1. m-ZrO<sub>2</sub> (001) slab in vacuum (P21/c, 2 cation layers), with 2 H2O taken up on each face per 27 Å² cell: one-shot HSE06 on r2SCAN+rVV10 orbitals and geometries (remark: not checked against measurements) formation energy relative to monoclinic P21/c bulk and gas-phase H<sub>2</sub>O at 0 K 24.3 meV per cation
2. a free-standing (101) film of 5 cation layers cut from tetragonal (P42/nmc) HfO2, indexed on a 3.6 × 3.6 × 5.2 Å cell, with 4 H2O taken up on each face per 45 Å² cell: r2SCAN on r2SCAN+rVV10 geometries (remark: not checked against measurements; it may have no barrier to the lower form; only metastable) formation energy relative to monoclinic P21/c bulk and gas-phase H<sub>2</sub>O at 0 K 42.9 meV per cation
3. m-Hf<sub>0.5</sub>Zr<sub>0.5</sub>O<sub>2</sub> (111) slab in vacuum (P21/c, 5 cation layers), Hf and Zr in alternate planes, with 6 H2O taken up on each face per 49 Å² cell: r2SCAN+rVV10 (remark: not checked against measurements) formation energy relative to monoclinic P21/c bulk and gas-phase H<sub>2</sub>O at 0 K -205.5 meV per cation